Calculated properties

compound; case; method; remark; initial-state chemical shift of the O 1s binding energy from its mean in the defect-free film [eV]; initial-state O 1s core-level binding energy shift relative to the same atom in the defect-free structure [eV]
amorphous InGaZnO4; "O atom (of a hydroxyl; neighbours Zn at 2.02 Å (which has 5 O), Zn at 2.06 Å (5 O), In at 2.22 Å (6 O); H at 0.973 Å; 0.97 Å from the defect) at interstitial H (charge -1; as a hydroxyl; nearest metals Zn at 2.4 Å, Zn at 2.5 Å, Ga at 2.5 Å, Ga at 2.5 Å and In at 2.8 Å)"; r²SCAN; "not checked against measurements; a learned potential made the glass; metals trap two of the electrons, and in HSE06 such forms are almost never as stable as charge +1; without the cell's charged background, about 0.2 eV higher per unit of positive charge; with the core hole its sign may differ"; 0.41; 0.54